Crystal & Space group & Case & Theory & Remark & Result & experiment \\
\hline
BaSr3Ag4Sb4 & C2/m & - & HSE06 hybrid DFT & - & formation energy -0.88 eV/atom & - \\
orthorhombic Pd2CuAl & Fmmm & - & HISS & - & volume 13.6 Å³/atom & - \\
tetragonal MnSnAl & P42/mmc & - & r2SCAN meta-GGA & - & net magnetic moment 0.89 μB/atom & - \\
tetragonal Ca2MnO2Cl2 & I4/mmm & - & rVV10 & without LO-TO splitting & highest zone-center phonon frequency 603 cm-1 & - \\
Al2AsPSe6Te2 & P1 & - & DFT (PBEsol) & - & calculated band gap 0.47 eV & - \\
Rh2PdZn3 & P4/mmm & +0.5% biaxial strain in the (100) plane & PBEsol+DMFT & - & calculated band gap 0.00 eV & - \\
trigonal Ti3Mo2Ge3C8 & P3m1 & - & HSE06 hybrid DFT & - & calculated band gap 0.00 eV & - \\
orthorhombic SrCa2SSe2 & Immm & -3.6% biaxial strain in the (001) plane & DFT-LDA & - & calculated band gap 1.41 eV & - \\
Ag2ZnSiTe4 & I-4 & - & B1WC & - & volume 28.8 Å³/atom & - \\
isoferroplatinum (FePt3) & - & +1.5% uniaxial strain along [110] & HSE06 hybrid DFT & not the ground state & density of states within about 0.2 eV of the Fermi level 0.339 states/eV per atom; spin polarisation near the Fermi level -21.70 %; largest spin moment on one atom 3.857 μB; energy relative to the unstrained cell 2.947 meV/atom; uniaxial stress, positive in tension 4.108 GPa & unstrained FePt3 (Cu3Au type, Pm-3m): ordered moment 3.3 μB (for Fe, atomically ordered, neutron diffraction) \\
cubic TiSe (titanium monoselenide) & Pm-3m & - & SG4 & - & density of states within about 0.4 eV of the Fermi level 0.711 states/eV per atom & - \\
orthorhombic AgAuSn8 & C222 & -2% biaxial strain in the (100) plane & PET-OMat-S (machine-learned potential) & without LO-TO splitting & highest zone-center phonon frequency 136 cm-1 & - \\
Hf2SiGe & Pmn21 & - & OFR2 & - & density of states within about 0.4 eV of the Fermi level 0.261 states/eV per atom; energy of mixing from HfSi and HfGe in the Pnma structure 11.24 meV/atom & - \\
cubic La2Au & Fm-3m & - & OFR2 & - & density of states within about 0.2 eV of the Fermi level 1.743 states/eV per atom & - \\
triclinic BaBO3 & P1 & - & LAK & - & calculated smallest direct gap 4.448 eV & - \\
Ti2PtIrCu2Al2 & P-4m2 & - & SevenNet-0 (machine-learned potential) & doubtful: it relaxed to a cell whose proportions differ from the given one's by over 8% & lowest optical phonon at the zone centre (negative if imaginary) 29.66 cm⁻¹ & - \\
MnAg3S4 & I-42m & - & DFT-LDA & - & calculated band gap 0.00 eV & - \\
hexagonal Na2AgAuS2 & P-6m2 & - & MACE-MPA-0 (machine-learned potential) & doubtful: the cell is unstable against strain in DFT & shear modulus (Hill average) 5.36 GPa; Young's modulus (Hill average) 15.35 GPa; elastic constant C11 80.78 GPa; elastic constant C12 79.23 GPa; elastic constant C13 16.94 GPa; elastic constant C33 32.26 GPa & - \\
tetragonal ordered Ba0.5Sr0.5TaNO2 & I4mm & - & r2SCAN meta-GGA & - & density 8.121 g/cm³; mean distance to the nearest neighbour 2.103 Å; lattice constant a 5.681 Å; lattice constant c 8.602 Å; mean distance from Sr to its 12 nearest neighbours 2.920 Å; mean distance from Ba to its 12 nearest neighbours 2.914 Å & - \\
tetragonal Pt2Ag2Zn & I4/mmm & - & DFT (PBEsol) & - & elastic constant C33 202.4 GPa; elastic constant C44 74.37 GPa; Poisson's ratio (Hill average) 0.356; longitudinal speed of sound in a polycrystal 4.114 km/s; transverse speed of sound in a polycrystal 1.947 km/s; elastic Debye temperature 263.5 K & - \\
tetragonal Na3ReO4 & I-42m & - & DFT (PBEsol) & - & bulk modulus 45 GPa & - \\
orthorhombic Sc2Se2Te & Immm & +1.5% biaxial strain in the (100) plane, other dimensions held & WC & - & calculated band gap 0.68 eV & - \\
orthorhombic BaSi6N8O & Imm2 & -3.6% biaxial strain in the (001) plane & SCAN+rVV10 & - & calculated smallest direct gap 4.959 eV & - \\
hexagonal ordered RbAgSe0.5Te0.5 & P-6m2 & -3% biaxial strain in the (10-10) plane & r2SCAN meta-GGA & without LO-TO splitting & highest zone-center phonon frequency 164 cm-1 & - \\
rhombohedral Sc3S2 & R-3m & - & rev-vdW-DF2 & - & formation energy -1.72 eV/atom & - \\
tetragonal Cs2TeO4 (cesium tellurate) & I4/mmm & - & SCAN+rVV10 & - & mean electron effective mass 0.70 m_e & - \\
delafossite copper indium oxide & - & +1.2% shear strain between [11-20] and [1-100] & PET-MAD-S 1.6 (machine-learned potential) & - & energy relative to the unstrained cell 0.280 meV/atom; shear stress 0.574 GPa & - \\
orthorhombic BaCd2O3 & Immm & - & r2SCAN+D3(BJ)-ATM & - & volume 15.9 Å³/atom & - \\
rhombohedral ordered Cd0.8Zn0.2Se0.4Te0.6 & R3m & - & optB88-vdW & doubtful: the gap is so narrow that the bands may be crossed or inverted & calculated smallest direct gap 0.132 eV & - \\
rhombohedral ScFeB2O6 & R-3 & - & LDA+U & not the ground state & largest spin moment on one atom 4.303 μB & - \\
tetragonal ordered Ge0.25Si0.75 & P-4m2 & +1.5% biaxial strain in the (001) plane & PET-OMAD-S (machine-learned potential) & - & energy relative to the unstrained cell 3.758 meV/atom; mean in-plane stress, positive in tension 1.913 GPa & - \\
Sr3MgAg2 & P4/mmm & - & DFT (PBEsol) & - & volume 30.5 Å³/atom & - \\